Computed values

Q: What does PET-MAD-S 1.6+D3(BJ) (machine-learned potential) give for Sn2S3Se (P3m1) (+1% biaxial strain in the (0001) plane)?
A: The average volume per atom is 24 Å3/atom.

Q: What does GW (G₀W₀@PBE) give for Al3InN4 (P-43m)?
A: The calculated bandgap is 3.7 eV.